Calculated properties

Task: estimate the rev-vdW-DF2 result for Pd cluster with 2 atoms on a free-standing MoS2 single layer containing V_S at one in 16 top S sites (lowest-energy structure found, unreacted with the surface) (remark: the same calculation in r2SCAN+rVV10 missed its lab check; the flat form isn't level).
Answer: energy per atom relative to the bulk metal 0.72 eV and binding energy per atom against free atoms (positive if bound) 3.31 eV

Q: What does PBEsol give for a 2-atom W cluster on clean Si0.5Ge0.5(100), p(2×2)-reconstructed with buckled dimers (lowest-energy isomer located, incl. any surface reaction) (remark: the same calculation in r2SCAN+rVV10 missed its lab check; it reacts with the surface, and a lower structure may well be missing)?
A: The energy per atom relative to the bulk metal is 2.05 eV and the binding energy per atom against free atoms (positive if bound) is 7.09 eV.

Q: What does r2SCAN+rVV10 give for a 3-atom Ni cluster on bare wurtzite ZnO(10-10) (lowest form found, unreacted with the surface) (remark: this method missed its lab check; rests on an intact structure that is metastable against reacting with the surface)?
A: The energy per atom relative to the bulk metal is 1.63 eV and the binding energy per atom against free atoms (positive if bound) is 3.22 eV.

Task: estimate the PBEsol result for Nb_6 adsorbed on TMS-functionalized α-cristobalite SiO2(101) (2.4 O-TMS and 2.4 OH groups per nm²) (lowest-energy structure found, unreacted with the surface) (remark: the same calculation in r2SCAN+rVV10 missed its lab check; may include a change of the surface itself; an atom lies within the surface; rests on an intact structure that is metastable against reacting with the surface; a cluster reacted with the surface in this method; the flat form isn't level).
Answer: energy per atom relative to the bulk metal 2.70 eV and energy to split into adsorbed clusters of 3 and 3 atoms 5.87 eV